Simulation summary

* H-terminated Ge(100)-(2×1) (one H per dimer atom), surface Ge atom (bonded to 3 Ge, and to O of the adsorbate; 0.1 Å below the adsorbate-free surface's top heavy atom) beside reacted O3 (turned into HO3 (with H from the slab, on Ge)), surface concentration Γ = 0.78 nm⁻²: HSE06 ΔSCF on r²SCAN+rVV10 geometries (remark: a 3p hole stands in for the 3d one; other products may be lower) BE(Ge 3d5/2) relative to E_vac of the surface prior to adsorption (single-line experimental calibration) 34.22 eV, germanium 3d5/2 core-electron binding energy shift (ΔCEBE) from the same level in the substrate 0.51 eV